Ga₂O₃ (amorphous), one N2 molecule, at one cell's bottleneck, in a ring of 6 Ga and 6 O atoms, centred 1.16 Å from the nearest atom of the undisturbed glass, closest contact N to O 2.31 Å
functional: transition-state theory on r²SCAN+rVV10
remark: not checked against measurements; a learned potential made the glass; bonds of the glass change; for the intact gas, which may also react with the glass; a lower path may be missing; uncertain by an order of magnitude or more; a real film may be far more permeable
base-10 logarithm of the gas permeability of that cell in mol/(m·s·Pa) at 25 °C in the dilute limit: -98.2
base-10 logarithm of the gas permeability of that cell in mol/(m·s·Pa) at 200 °C in the dilute limit: -67.6
base-10 logarithm of the gas permeability of that cell in mol/(m·s·Pa) at 400 °C in the dilute limit: -52.1

a-SiO_x with x = 1.5 (simulation cell: Si₄₄O₆₆), one He atom, at one cell's bottleneck, in a ring of 8 Si and 7 O atoms, centred 1.93 Å from the nearest atom of the undisturbed glass, closest contact He to O 2.25 Å
functional: transition-state theory on r²SCAN+rVV10
remark: not checked against measurements; the glass is a bond-switching model; uncertain by an order of magnitude or more; a real film may be far more permeable
base-10 logarithm of the gas permeability of that cell in mol/(m·s·Pa) at 25 °C in the dilute limit: -21.6
base-10 logarithm of the gas permeability of that cell in mol/(m·s·Pa) at 200 °C in the dilute limit: -18.4
base-10 logarithm of the gas permeability of that cell in mol/(m·s·Pa) at 400 °C in the dilute limit: -16.8
base-10 logarithm of the gas permeability of that cell in mol/(m·s·Pa) at 900 °C in the dilute limit: -15.1

amorphous SiO2 of ordinary density, built by bond switching, one Xe atom
functional: transition-state theory on PBE0-D3(BJ) on r²SCAN+rVV10 geometries
remark: not checked against measurements; the glass is a bond-switching model; uncertain by an order of magnitude or more; a real film may be far more permeable
log10 permeability in mol/(m s Pa) at 25 °C (dilute-gas limit, median of 5 cells): -56.1
log10 permeability in mol/(m s Pa) at 200 °C (dilute-gas limit, median of 5 cells): -40.7
log10 permeability in mol/(m s Pa) at 400 °C (dilute-gas limit, median of 5 cells): -32.9
log10 permeability in mol/(m s Pa) at 900 °C (dilute-gas limit, median of 5 cells): -25.0

GeS₂ (amorphous), one CO2 molecule, at the bottleneck of one simulation cell, centered 2.67 Å from the nearest atom of the unperturbed glass, shortest guest–host contact C···S 2.88 Å
functional: transition-state theory on r²SCAN+rVV10
remark: not checked against measurements; a learned potential made the glass; may hold only below about 10^5 Pa; uncertain by an order of magnitude or more; a real film may be far more permeable
base-10 logarithm of the gas permeability of that cell in mol/(m·s·Pa) at 25 °C in the dilute limit: -20.9